CoCrO(PO4) (C2/c)
functional: r2SCAN
E_form: -2.14 eV per atom